DFT results

With HSE06 ΔSCF on r2SCAN+rVV10 geometries, we obtain for a surface Al atom (bonded to 5 O; 1.5 Å below the adsorbate-free surface's top heavy atom; one of 2 alike) beside reacted SiHCl3 (split into Cl2HSi (on Al and O) and Cl (on Al)) on clean α-Al2O3(0001) (at a coverage of 0.73/nm²) (remark: its lab check passed, but had no case like this; its calibration, in a metal, may not carry over; other products may be lower) a core-level Al 2p3/2 binding energy (from the vacuum level of the adsorbate-free surface, calibrated to one measured line) of 78.79 eV.